formula; symmetry; case; theory; remark; μ_C in the PAW sphere at defect charge state q = +1 [μB]; μ_C in the PAW sphere at defect charge state q = -1 [μB]
HfO2; Pca21; interstitial C; r²SCAN; "the spin is unsure; a lower state may be missing"; 0.32; 0.37